Calculated properties

Within r2SCAN, PbSb/amorphous SiO₂ (remark: a learned potential made the glass) is found to have an effective work function of 4.034 eV, a separated-electrode WF of 3.917 eV and an unrelaxed work of separation of 0.127 J m⁻².
Within r2SCAN, largely disordered Pb₃W/amorphous ZrO₂, with 7 O/nm² at the interface (remark: a learned potential made the glass; this method failed its lab check) is found to have an effective work function of 4.488 eV.
Within r2SCAN, crystalline Ir₃Rh/amorphous Al₂O₃, with 4.5 O/nm² at the interface (remark: a learned potential made the glass; this method failed its lab check) is found to have an effective work function of 6.143 eV.
crystalline Zr₃TaN₄/amorphous ZrO₂, with 7 O/nm² at the interface was studied in r2SCAN (remark: a learned potential made the glass; this method failed its lab check), where its effective work function equals 4.093 eV.